Compound, System, Functional, Remark, Standard redox potential (vs. SHE) [V]
"one-electron reduction of aqueous [VOF2(OH)(H2O)]⁻, with uptake of H2O and one H⁺, to [VF2(OH)2(H2O)2]⁻", -, r²SCAN-D4/SMD//B3LYP-D4 with 12 explicit outer waters, the method's mean absolute error on like measurements is 0.30 V, -0.16
the aqueous half-reaction [GeF3(OH)2]⁻ + 2 H⁺ + 2 e⁻ ⇌ [GeF3]⁻ + 2 H2O, -, ωB97M-V/SMD//B3LYP-D4 with 12 explicit outer waters plus a DLPNO-CCSD(T) correction found without them, the method's mean absolute error on like measurements is 0.08 V, -0.09
[WO2F2(OH)2]²⁻(aq) + H⁺(aq) + e⁻ ⇌ [WOF2(OH)3]²⁻(aq), -, LC-ωPBE-D3(BJ)/SMD//B3LYP-D4 with no outer waters, the same calculation in ωB97M-V/SMD missed its lab check; the method's mean absolute error on like measurements is 0.44 V, -0.42
the aqueous half-reaction [TiF(OH)3(H2O)2] + e⁻ ⇌ [TiF(OH)3(H2O)2]⁻, -, ωB97M-V/C-PCM//B3LYP-D4 with no outer waters and a literature proton hydration energy, the same calculation in ωB97M-V/SMD missed its lab check, -1.03
one-electron reduction of aqueous [Cu(C4H5NO4)(H2O)2] to [Cu(C4H5NO4)(H2O)]⁻ and H2O, "ligand, in any protonation state: L-aspartate", LC-ωPBE-D3(BJ)/SMD//B3LYP-D4 with no outer waters and a literature proton hydration energy, the same calculation in ωB97M-V/SMD missed its lab check; the method's mean absolute error on like measurements is 0.44 V, 0.23
"aqueous [WO2F3(H2O)]⁻,H⁺/[WOF3(OH)(H2O)]⁻ couple (one e⁻)", -, LC-ωPBE-D3(BJ)/SMD//B3LYP-D4 with no outer waters, the same calculation in ωB97M-V/SMD missed its lab check; the method's mean absolute error on like measurements is 0.44 V, -0.34